DFT results

1. L12 Cu3Al (space group Pm-3m), interstitial Cl: revTPSS binding energy of one added Cl atom -4.43 eV, volume that one added Cl atom takes up 30.2 Å³, change of the cell's net moment with one Cl atom added 0.00 μB
2. vanadium monosulfide (space group #194), Cl at an interstitial site (Clᵢ): r2SCAN binding energy of one added Cl atom -3.79 eV, volume that one added Cl atom takes up 28.1 Å³, change of the cell's net moment with one Cl atom added 1 μB